When B-Lu co-doped h-BN-like AlN (16.7% B, 16.7% Lu of cation sites), constrained to be planar (stress-free, Al$_{32}$B$_8$Lu$_8$N$_{48}$ SQS supercell, one configuration) is calculated with HSE06 on r²SCAN+rVV10 geometries (remark: not checked against measurements), the highest filled level relative to the wurtzite phase's (aligned at the anions) is 0.16 eV and the lowest empty level relative to the wurtzite phase's (aligned at the anions) is -0.35 eV.
When the bismuth-nitrogen pair (Bi$_{Si}$–N$_{i}$) in diamond cubic silicon [#227] (lowest-energy configuration for each charge state) is calculated with DFT-HSE06, the transition level above valence band (+1/0) is 0.36 eV, the pressure coefficient of the transition level's height above the valence band (+1/0) is 6 meV/GPa and the pressure coefficient of the transition level's depth below the conduction band (+1/0) is -24 meV/GPa.
We ran r²SCAN with HSE06 band edges on niobium replacing gallium (NbGa) in zinc-blende gallium phosphide [#216] and found that its lowest stable charge is -1 e.
When K on Mg's site in MgZnO2 [Pmc21] (an ordered alloy) is calculated with r²SCAN with HSE06 band edges + a polaron self-interaction correction (remark: such peaks were too low in GaN; this method missed its lab check on levels), the emission peak if radiative (electron capture at charge 0) is 1.68 eV.
We ran B2GP-PLYP-D3(BJ)//ωB97X-D3(BJ) on the gas-phase ion-pair formation e⁻ + AsH2(hmds) → AsH(hmds)⁺ + H⁻ + e⁻ (hmds: bis(trimethylsilyl)amido) (remark: not checked against measurements) and found that its thermochemical threshold energy at 0 K is 8.83 eV.
When gaseous SeH(SMe) (name: hydrido(methanethiolato)selenium) is calculated with G0W0@ωB97X-D3(BJ)//ωB97X-D3(BJ), the binding energy of occupied level 1 (counted from the highest, with levels of like energy grouped) is 9.2 eV, the binding energy of occupied level 2 (counted from the highest, with levels of like energy grouped) is 9.4 eV, the binding energy of occupied level 3 (counted from the highest, with levels of like energy grouped) is 11.5 eV, the binding energy of occupied level 4 (counted from the highest, with levels of like energy grouped) is 13.0 eV, the binding energy of occupied level 5 (counted from the highest, with levels of like energy grouped) is 14.0 eV and the binding energy of occupied level 6 (counted from the highest, with levels of like energy grouped) is 15.3 eV.
When a Ru atom (bonded to 4 O, and to N of the surface) of intact adsorbed RuO4 on clean, distorted cubic TaN(100) surface (coverage 0.65 × 10¹⁴ cm⁻²) is calculated with RPBE ΔSCF on r²SCAN+rVV10 geometries (remark: its lab check passed, but had no case like this; the thin slab distorts; the surface is metastable, as it has a lower form; partly dissociated, with a bond stretched by over 18%; may be in another magnetic state; the slab is probably too thin, so it may be 0.4 eV off; its calibration, in a metal, may not carry over; a bond of the surface opens; less sure for a transition metal in a compound), the core-level Ru 3d5/2 binding energy (from the Fermi level, calibrated to one measured line) is 279.62 eV.
We ran r²SCAN with a full core hole on an O atom (neighbours Ga at 1.85 Å (which has 4 O), Ga at 1.89 Å (4 O), In at 2.45 Å (5 O)) in amorphous indium gallium oxide with an atomic In:Ga ratio of 1:2 (sample 8, generated by quenching, no defect introduced, smeared by 1 eV, energy axis anchored to the peak position measured for ZnO) (remark: not checked against measurements; a learned potential made the glass) and found that its peak cross-section of the O K-edge absorption (1st of 3 peaks) is 1.22 Mb, its peak cross-section of the O K-edge absorption (2nd of 3 peaks) is 1.01 Mb and its peak cross-section of the O K-edge absorption (3rd of 3 peaks) is 0.41 Mb.
When an ordered monolayer of the amine C18H39N (R-NH2 → RNH2*, R = octadecyl) on clean (10-10) facet of AlN (areal density 3.24 nm⁻², 1-molecule supercell) is calculated with BEEF-vdW on rev-vdW-DF2 geometries (remark: this kind of calculation missed its lab check; such changes were mostly too negative; protons moved, so the layer isn't quite the equation's product), the change in work function on coating (the step in the vacuum level, with no band bending) is -0.28 eV.
When one impact of a neutral 25 eV Cl atom on TiN(100) surface without adsorbates (perpendicular incidence, aimed at a spot 0.1 Å from the uppermost Ti, trajectory missing an Ti at 0.2 Å depth by 0.10 Å and an N at 2.2 Å depth by 0.10 Å, substrate temperature 0 K, depths below the highest host atom, negative above it) is calculated with r²SCAN molecular dynamics (remark: one trajectory, not a mean), the distance from the projectile to its nearest atom (at 0.7 fs) is 3.54 Å, the distance from the projectile to its nearest atom (at 5.8 fs) is 2.90 Å, the distance from the projectile to its nearest atom (at 10.9 fs) is 2.25 Å, the distance from the projectile to its nearest atom (at 16.2 fs) is 1.61 Å, the distance from the projectile to its nearest atom (at 20.3 fs) is 1.40 Å and the distance from the projectile to its nearest atom (at 31.9 fs) is 2.54 Å.
When the band of the wag of NH2 bonded to Si (one mode per cell) at the reacting site before the step N-H* + HfCl4 → N-HfCl3* + HCl on a-Si$_3$N$_4$ surface (4.3 NH$_2$ nm⁻², 4.3 NH nm⁻²) (cell area 1.2 nm²) is calculated with rev-vdW-DF2 (remark: such values missed their lab check in r2SCAN+rVV10; one small patch, and a learned potential made the glass), the harmonic wavenumber is 661 cm-1.
When W migration by the vacancy mechanism in HfC [Fm-3m] (on Hf's site, paired with a vacancy of Hf, rich limits set by the pure elements or spontaneous vacancies, ignoring other compounds) is calculated with RPBE on r²SCAN geometries (remark: the same calculation in r2SCAN missed its lab check; a lower path may be missing; diffusion in real samples may be far faster), the activation energy of diffusion with equilibrium vacancies (Hf-rich) is 12.44 eV and the activation energy of diffusion with equilibrium vacancies (C-rich) is 11.32 eV.